DFT results

Calculations on GeSe3 [C2221] with r2SCAN+rVV10 yield a theoretical band gap of 1.23 eV. Experiment gives GeSe3 (amorphous) an optical gap of 2.04 eV (film, evaporated, as-deposited, Tauc plot).
Calculations on RbNdTa2O6 [No. 6] with r2SCAN (remark: 4f levels left out) yield a theoretical band gap of 0.00 eV.